Computed values

Eu2Co3Ni9As7 (P-6) / PBE+U / magnetic moment: 0.00 μB per atom
tetragonal AlRuBi₂O₆ (P4/mmm, tetragonal) / MACE-MPA-0 (machine-learned potential) / volume: 11.8 Å³ per atom
monoclinic HfO₂ (hafnia) (C2/m, monoclinic) / PBE / formation energy: -3.57 eV per atom; vs lab value: HfO2 (phase not stated): formation enthalpy -1114 kJ/mol (298 K)
NbSeS, free-standing 2D crystal / PBEsol / mean distance to the nearest neighbour: 2.499 Å / height between the outermost atoms: 3.221 Å / lattice constant a: 3.360 Å / mean distance from the Nb site to its 6 nearest neighbours: 2.523 Å
HgI₂ (mercuric iodide), free-standing 2D crystal / r²SCAN / electron affinity: 4.23 eV
orthorhombic TiW₃S₆Se₂ (Imm2, orthorhombic) / rev-vdW-DF2 / volume: 19.0 Å³ per atom
Mn6IrPtN2 (P4/mmm) / PET-OMat-S (machine-learned potential) / formation energy: -0.33 eV per atom
tetragonal Ti₂SrPbO₆ (P4mm, tetragonal), using the BaSrTi₂O₆ cell parameters / PBEsol (remark: doubtful) / hole mass (harmonic mean over directions): 1.488 m_e